First-principles data

Formula	Symmetry	Theory	E_mix (ref. SnO₂ and GeO₂, both Pbcn) [meV atom⁻¹]
ordered Sn₀.₇₅Ge₀.₂₅O₂	P2	rigid-ion Morse (force field)	16.18